Simulation summary

At the r2SCAN-D4 on a saddle from the learned potential OrbMol-v2 level, the gas-phase formation of MoH$_{3}$Cl$_{2}$ and SiH$_{3}$Cl from MoH$_{2}$Cl$_{3}$ and SiH$_{4}$ via ligand exchange (remark: not checked against measurements; DFT didn't confirm this saddle) shows a ΔE$_{el}$(TS) vs. isolated reactants for the S = 1/2 path of 48.4 kJ/mol.

At the HSE06 ΔSCF on r2SCAN+rVV10 geometries level, a surface N atom (bonded to 3 Si; 2.0 Å below the adsorbate-free surface's top heavy atom) beside reacted acetic acid (split into C2H3O2 (on Si) and H (on N)) on bare β-Si$_{3}$N$_{4}$ (10$\bar{1}$0) surface (coverage = 0.76/nm2) (remark: its lab check passed, but had no case like this; other products may be lower) shows an E$_{B}$(N 1s) (adsorbate-free surface E$_{vac}$ = 0, calibrated to one experimental line) of 403.20 eV and a N 1s chemical shift referenced to the substrate's own N 1s line of -0.39 eV.

According to harmonic transition-state theory on optB88-vdW//rev-vdW-DF2, the loss of one H atom from adsorbed CHCOH to the Rh(100) surface, leaving CHCO* and H* (remark: the same calculation in rev-vdW-DF2 missed its lab check on barriers) has a log10(k$_{1}$/s⁻¹), forward step, T = 200 °C of 3.8, a log10(k$_{1}$/s⁻¹), forward step, T = 300 °C of 5.5, a log10(k$_{1}$/s⁻¹), forward step, T = 400 °C of 6.7, a log10 of the site-normalized backward rate constant in s⁻¹ at unit coverages, 300 °C of 4.4 and a log10 of the reactive sticking coefficient at 300 °C of 0.0.

At the r²SCAN level, a Zn atom (bonded to 4 O; to 5 O without the defect; 2.16 Å from the defect) at an O vacancy (charge 0; the missing O was bonded to 1 Ga and 3 Zn; nearest metals Zn at 1.5 Å, Ga at 1.7 Å, Zn at 2.2 Å, Zn at 2.2 Å and Zn at 3.3 Å) in a-Ga-Zn-O (cation ratio Ga:Zn = 1:2) (remark: not checked against measurements; a learned potential made the glass; with the core hole its sign may differ) shows an initial-state ΔBE(Zn 1s) vs. the Zn mean in the defect-free film of 0.39 eV and an initial-state Zn 1s core-level binding energy shift relative to the same atom in the defect-free structure of 0.42 eV.

At the HSE06-D3(BJ)//r2SCAN+rVV10 level, the ligand transfer F* + Ga(CH3)3 → CH3* + GaF(CH3)2, which hands CH3 to a top Al atom (originally bonded to 4 F and 2 O) on a-AlOF (1.39 nm² slab cell) (remark: not checked against measurements; one site of one small amorphous model; the starting site has a lower form) shows a pre-reaction adsorption energy, negative for a bound state of -0.94 eV and a ΔE from separated reactants to adsorbed products, prior to desorption of -0.22 eV.

At the LAK on r2SCAN geometries level, a Zn atom (bonded to 4 O; to 5 O without the defect; 2.08 Å from the defect) at an O vacancy (charge 0; the missing O was bonded to 4 Zn; nearest metals Zn at 1.7 Å, Zn at 1.8 Å, Zn at 1.9 Å, Zn at 2.1 Å and Zn at 3.2 Å) in a-In-Zn-O (cation ratio In:Zn = 1:5) (remark: such values missed their lab check; a learned potential made the glass; it may ionize in a larger cell) shows a C_Q (e²qQ/h) of ⁶⁷Zn of -8.7 MHz.

According to HSE, the Li$_{Ga}$–H$_{i}$ complex in monoclinic Ga$_{2}$O$_{3}$ (at the Ga site with 4 O neighbors (average distance 1.84 Å), spin moment 1 μB in the +2 charge state and 2 μB in the +1 charge state) (remark: the same atoms are lower as another defect) has a (2+/+) CTL above the VBM of 0.63 eV and a (2+/+) CTL below the CBM of 3.58 eV.

At the harmonic transition-state theory on r2SCAN+rVV10//rev-vdW-DF2 level, the dissociation of adsorbed MoF$_{5}$ into adsorbed MoF$_{4}$ and F on the Mo-covered, Si-terminated Mo$_{3}$Si(110) surface (17.7 Mo nm⁻²) (slab cell with a surface area of 1.35 nm²) (remark: the same calculation in rev-vdW-DF2 missed its lab check on clean surfaces' barriers; may be too fast, as any rise to the separated fragments isn't counted; further bonds break past the saddle) shows a log10 of the reactive sticking coefficient at 300 °C of 0.0.

According to GGA-PBEsol, Ti at the (114)[1$\bar{1}$0] Σ9 STGB of fcc Ir (number of solute atoms per unit GB area = 0.8 nm⁻²) (remark: the same calculation in r2SCAN missed its lab check; a lower structure may exist) has a minimum segregation energy over all sites, relative to the most stable bulk Ir site (negative if bound) of -0.44 eV.

At the r2SCAN+rVV10 level, a bilayer of MoSiGeN4 (N-Si-N-Mo-N-Ge-N from the bottom) on MoSi2N4 with its upper layer shifted 1/6 of the cell's long diagonal from AbBcBbA AcCbCcA stacking (sites lettered from the bottom, anions in capitals, strained to a common lattice, AbBcBbA BaAcAaB is at 1/3) (remark: not checked against measurements) shows an energy relative to the AbBcBbA BaAcAaB stacking of 56.05 meV per unit cell, an interlayer distance between facing atomic planes of 3.223 Å and an electrostatic potential difference (vacuum above minus vacuum below) of -581.2 mV.

At the level of a mean-field microkinetic model on optB88-vdW//rev-vdW-DF2 (worse than guessing on published processes), MoSi$_{2}$ thermal ALD using Mo(C$_{6}$H$_{6}$)$_{2}$ as the first precursor and Si$_{2}$H$_{6}$ as the second, on the Mo/Si-terminated tetragonal MoSi$_{2}$(110) substrate (doses: 10 Pa for 2 s then 100 Pa for 10 s, with 5 s purges) (remark: this model missed its lab check; the model has no sink for the precursor's carbon, so any that stays limits growth; no growth of MoSi2, with solid SiC favoured; that may be false, as this functional puts deposition too far uphill) shows a net per-cycle Mo growth at 200 °C of 0.00 atoms/nm², a net per-cycle Si growth at 200 °C of 0.00 atoms/nm², a net per-cycle Mo growth at 300 °C of 0.00 atoms/nm² and a net per-cycle Si growth at 300 °C of 0.00 atoms/nm².

At the HSE level, vanadium (V, which isn't a vacancy) on Si's site next to a vacancy of C in 4H-SiC [P63mc] (4H polytype, charge +2, spin 1/2, on the hexagonal site of C and the quasi-cubic site of Si, about Cs symmetry, nucleus: C with 4 Si at 1.86 to 1.97 Å, 2.85 Å from the atom with the most spin) shows an isotropic ¹³C hyperfine coupling constant of 9.10 MHz, a ¹³C anisotropic hyperfine parameter b (A∥ = a + 2b) of 2.59 MHz, a site spin magnetisation (Voronoi-cell integration) of 0.017 electrons, a N$_{s}$↑ − N$_{s}$↓ in the atom's PAW sphere of 0.002 electrons and a PAW-sphere p spin population of the atom of 0.009 electrons.

At the ωB97M-V//ωB97X-D3(BJ) level, gaseous SeCl(NiPr2) (name: chloro(diisopropylamido)selenium) (remark: not checked against measurements) shows a vertical ionization potential of 8.48 eV, an adiabatic electron affinity (AEA) with the anion as a loose complex of fragments of 1.82 eV and a vertical detachment energy (VDE) of the anion as a loosely bound fragment complex of 4.27 eV.

According to r2SCAN+rVV10//rev-vdW-DF2, the reaction Ni(iPr-amd)2* → Ni(iPr-amd)* + iPr-amd* on Al/Ni-terminated NiAl(110) precovered with 12.2 Al per nm² (1.64 nm² cell, iPr-amd: N,N'-diisopropylacetamidinate) (remark: the same calculation in rev-vdW-DF2 missed its lab check on clean surfaces' barriers; the saddle has no imaginary mode on a rigid slab; the surface itself rearranges; the clean surface was searched harder than the layer; it binds differently on the clean surface) has a difference in gas-referenced transition-state energy between the covered and clean surfaces (covered − clean) of -0.90 eV.

According to LAK on r2SCAN geometries, an O atom (neighbours Zn at 1.94 Å (which has 4 O), Zn at 2.02 Å (4 O), Zn at 2.13 Å (3 O), In at 2.15 Å (5 O); 2.59 Å from the defect) at an O vacancy (charge 0; the missing O was bonded to 1 In and 3 Zn; nearest metals Zn at 1.5 Å, Zn at 1.6 Å, Zn at 1.6 Å, In at 2.4 Å and Zn at 3.6 Å) in amorphous indium gallium zinc oxide with an atomic ratio of In:Ga:Zn = 1:1:4 (remark: such values missed their lab check; a learned potential made the glass; the sign means little, as η is near 1) has a C_Q(¹⁷O) of -2.20 MHz and a η (EFG) of 0.70.

At the r2SCAN on r2SCAN+rVV10 geometries level, a C atom (bonded to 3 H and C; one of 3 alike) of intact adsorbed (3-aminopropyl)triethoxysilane on amorphous Al2O3 with 7.2 OH per nm² (coverage 0.45 per nm²) (remark: one small patch, and a learned potential made the glass; the surface is metastable, as it has a lower form) shows a ground-state partial charge on C from Bader analysis of 0.03 e, a net Bader charge of the core-ionized carbon atom, core-hole charge included of -1.12 e, a change in adsorbate Bader electron population from the ground state to the core-hole state (overestimates electron transfer) of 0.06 and an initial-state C 1s CLS range over like atoms (max − min) of 0.54 eV.

According to RPBE on r2SCAN geometries, Ga diffusing interstitially in WSi$_{2}$ [I4/mmm] (remark: not checked against measurements; a lower, disordered structure isn't counted) has a migration energy in the (001) plane of 0.51 eV and a migration barrier in all three dimensions of 2.80 eV.

At the PW6B95-D3(BJ)//ωB97X-D3(BJ) level, the homogeneous gas-phase step Ta(N(CH$_{3}$)$_{2}$)5 + H ⟶ H$_{2}$ + Ta(CH$_{3}$NCH$_{2}$)(N(CH$_{3}$)$_{2}$)4 (remark: the same calculation in ωB97M-V missed its lab check on activation energies) shows an activation enthalpy at 298 K relative to the separated reactants on the doublet surface of -1.4 kJ/mol.

At the r2SCAN+rVV10//rev-vdW-DF2 level, the reaction Ru(chd)(CO)3* → Ru(CO)3* + chd* on Al-terminated RuAl(100) precovered with 4.3 C2H5 per nm² (1.61 nm² cell, chd: 1,3-cyclohexadiene) (remark: the same calculation in rev-vdW-DF2 missed its lab check on clean surfaces' barriers) shows an activation barrier relative to the adsorbed reactant of 0.91 eV.

According to r2SCAN with HSE06 band edges, Au$_{i}$ in zinc-blende ZnSe [F$\bar{4}$3m] (chemical potentials referenced to the elemental phases) (remark: a lower state may be missing; not checked against measurements) has a formation energy for E$_{F}$ in the middle of the band gap of 2.09 eV and a most stable charge state with the Fermi level at midgap of 1 e.

At the r2SCAN+rVV10 level, the reaction P=O + HCl → P(Cl)-OH of one molecule with one P=O bond in phosphosilicate glass (P/Si molar ratio 0.125, simulated as Si$_{32}$P$_{4}$O$_{74}$) (at one 1.45 Å bond picked as typical, with the attacked P bonded to O at 1.45, O at 1.57, O at 1.58 and O at 1.58 Å, and the double bond's O to 1 P, at the transition state) (remark: the glass is a bond-switching model) shows an imaginary frequency ω$_{i}$ of the unstable mode in an otherwise rigid glass of 118 cm⁻¹, an attacked-P to double-bond-O distance of 1.56 Å, a distance between the attacked P and the Cl of the molecule of 2.54 Å, an internuclear distance r from the transferred H to the Cl of the attacking molecule of 1.97 Å and a d(O_double bond–H_transferred) of 0.98 Å.

At the r²SCAN level, polar orthorhombic (Pca21) HfO$_{2}$ with N on 3.12% of the anion sites and H on 3.12% of the anion sites (supercell of Hf$_{32}$O$_{60}$N$_{2}$H$_{2}$, σ$_{ij}$ = 0 for all components) shows a mean static dielectric constant at fixed strain of 21.3, a static relative permittivity ε$_{r}$ along the long axis a at constant strain of 19.2, a low-frequency dielectric constant along [010], clamped cell of 22.4 and a κ along the polar axis c (static, fixed strain) of 22.4.

At the LAK on r2SCAN geometries level, an O atom (bonded to 2 Ga and 1 Zn; 2.91 Å from the defect) at an O vacancy with one H 3.9 Å away (charge -1; as H on metal; the missing O was bonded to 2 Ga and 2 Zn; the metals nearest to the vacant site are Ga at 1.4 Å, Ga at 1.7 Å, Ga at 2.1 Å, Ga at 3.0 Å and Ga at 3.6 Å) in a-Ga-Zn-O (cation ratio Ga:Zn = 5:1) (remark: such values missed their lab check; a learned potential made the glass; metals trap two of the electrons) shows a C_Q(¹⁷O) of 3.83 MHz.

At the HSE level, missing O atom near the interface of a HfO$_{2}$ film on GaN(0001) (1.5 Å deep in a-HfO$_{2}$ on N-face GaN (000$\bar{1}$), interface 2, 3 Hf neighbours) (remark: one site in one model; one charge is only metastable; the glass itself may hold the carrier; this method missed its lab check) shows an ε(-1/-2) − E$_{VBM}$, GaN of 4.02 eV, a trap level (-1/-2) below E$_{C}$ of GaN of -0.81 eV, a defect level (-1/-2) above E$_{V}$ of a-HfO$_{2}$ of 4.78 eV and an E$_{c}$ − E(-1/-2), amorphous HfO$_{2}$ of 0.78 eV.

At the HSE06 on r2SCAN geometries level, an O atom (bonded to 1 In and 2 Ga at 1.83 to 2.10 Å) in amorphous indium gallium zinc oxide with an atomic ratio of In:Ga:Zn = 2:3:1 (undefected host, quenched structure no. 4) (remark: such values missed their lab check; a learned potential made the glass) shows a C_Q(¹⁷O) of 5.88 MHz.

At the r²SCAN level, N-doped ZnSe (F-43m, 6.9×10²⁰ cm⁻³, 3.12% of Se sites substituted) (regularly spaced neutral dopants, constrained to the pristine r2SCAN cell) (remark: not checked against measurements) shows a ⟨Δa/a⟩ expected on full cell relaxation of -0.667 %, a dopant lattice expansion coefficient β = (Δa/a)/N of -9.70 Å^3 and a calculated ΔE$_{g}$ from dopant-induced strain only of 0.086 eV.

According to r2SCAN+rVV10, the reaction Ge-O-H* + LaCp3 → Ge-O-La(C5H5)2* + CpH (next cycle's ligand exchange; following O-H* + GeCl4 → O-GeCl3* + HCl and then O-GeCl3* + H2O → O-GeCl2(OH)* + HCl and then O-GeCl2(OH)* + H2O → O-GeCl(OH)2* + HCl and then O-GeCl(OH)2* + H2O → O-Ge(OH)3* + HCl; the grafted Ge is bonded to one O of the surface) on OH-terminated α-cristobalite SiO$_{2}$(101) with 4.9 OH nm⁻² as single silanols (A$_{cell}$ = 1.63 nm²) has a top of the slab's occupied states referenced to vacuum before the step of -8.07 eV, a lowest unoccupied energy level of the starting slab with respect to vacuum of -1.61 eV and a change in outward dipole moment per cell from the initial surface to the transition state of 0.63 e Å.

According to BEEF-vdW on rev-vdW-DF2 geometries, an ordered monolayer of the thiol C12H26S (R-SH → RS* + ½ H2, R = dodecyl) on bare ZrN(100) (3.82 molecules per nm², 2 per cell) (remark: this kind of calculation missed its lab check; such changes were mostly too negative) has a Φ$_{coated}$ − Φ$_{uncoated}$ of 1.01 eV.

According to r2SCAN ΔSCF on r2SCAN+rVV10 geometries, an O atom (bonded to C, and to Hf of the surface) of intact adsorbed HCOOH on hydroxylated monoclinic HfO2(-111), with 2.3 terminal OH, 2.3 bridging OH and 2.3 H2O per nm² (coverage 0.76 per nm²) (remark: not checked against measurements; at best metastable, as a reacted form is lower) has an O 1s core-electron binding energy shift (ΔCEBE) relative to O bound to C in an isolated HCOOH molecule of -1.48 eV, an initial-state contribution to the O 1s core-level shift relative to O bonded to C in gas-phase HCOOH of 0.40 eV and a final-state effect on the O 1s core-electron binding energy shift from O bonded to C in gaseous HCOOH of -1.88 eV.

At the DD-r2SCAN + one-dimensional multiphonon theory with HSE06 coupling level, Sb on La's site in hexagonal La2O3 [P-3m1] (net spin 1 μB at charge +1 and 0 μB at charge 0) (remark: one charge is never the lowest (negative U); the host also self-traps holes; from an extrapolated curve; depends on where the coupling is taken; such values missed their lab check badly, and real capture can be far faster) shows a hole capture cross-section σ$_{p}$ at 300 K via direct multiphonon emission, defect charge q = 0 before capture of 2.5e-18 cm².

According to PBEsol on rescaled r2SCAN geometries, a free-standing 0.99 nm thick (010) film of ZrSi2 [Cmcm] (6 atomic layers, both faces Si-terminated and cut 2.14 Å above the next Zr layer, 300 K, current along [100]) (remark: not checked against measurements) has a ballistic conductance per unit width of 11.5 G₀/nm, a ballistic conductance per unit cross-sectional area of 0.906 ×10¹⁵ S/m², a ratio of ballistic conductance per cross-sectional area to that of the bulk of 2.66 and an electrical conductivity normalized to the bulk value for the same constant relaxation time of 1.62.

At the r²SCAN level, the recoil ejection of SiF from the surface of H-capped Si(110) (one H per first-layer Si) functionalized with 2.4 F per nm² by displacement of H (outward momentum normal to the surface imparted to the entire SiF moiety, attached via 3 Si–Si bonds with its Si lying 1.31 Å beneath the topmost atom, 1.25 nm² simulation cell, 0 K) (remark: this method missed its lab check on differences between elements' cohesive energies) shows a frozen-fragment dissociation energy for loss of neutral SiF of 6.61 eV.